DFT results

Task: estimate the PBEsol+DMFT at 600 K with U = 6.8 eV result for rock-salt MnO in Fm-3m (u: 6.8, double counting: following, kelvin: 600).
Answer: spectral weight on magnetic ions normalised to the total at the poorer edge of the DMFT energy gap, assigned 0 if there is no gap or a broad band sets it 0.0 %